Calculated properties

We ran r2SCAN on ilmenite CdSnO3 (space group R-3) (+2.4% uniaxial strain along [1-100]) (remark: doubtful) and found that its mh* (harmonic average over directions) is 3.203 mₑ.
We ran GLLB-SC on C18H12N2Te2 (space group C2) and found that its mh* (harmonic average over directions) is 2.721 mₑ.